Simulation summary

When tetragonal ScPt$_2$Ga in P4/mmm is calculated with LDA, the formation energy from the elements is -0.97 eV/atom.
When WSi7C8 in P3m1 is calculated with r2SCAN, the formation energy from the elements is -0.20 eV/atom.